At the GGA-PBE level, GaInAsSb (P3m1) (-1% biaxial strain in the (0001) plane) shows a lattice parameter along the a axis of 4.327 angstrom, a c-axis lattice parameter of 7.298 angstrom, a ρ$_{calc}$ of 5.349 g/cm^3, a mean nearest-neighbour distance of 2.644 angstrom, a minimum distance from Sb to its nearest neighbors of 2.696 angstrom and a first-shell Sb bond distance (max.) of 2.770 angstrom.
According to PET-OMAD-S (machine-learned potential), In$_2$Zn$_3$Si$_3$N$_8$ (Pm) (-1.5% uniaxial strain along [100]) has an elastic strain energy of 1.733 meV atom⁻¹ and a uniaxial stress σ (positive in tension) of -3.182 GPa.
According to RPBE, FeCoB2 (Pmn21) has a D(E) averaged from about 0.2 eV below to about 0.2 eV above E$_F$ of 0.598 states/eV per atom, a degree of spin polarisation around E$_F$ of -68.60 % and a maximum site-projected spin moment of 1.167 μ_B.
At the GGA-PBE level, a 2D slab of SnO (+1% biaxial strain in its plane) shows an electron affinity (EA) of 2.35 eV.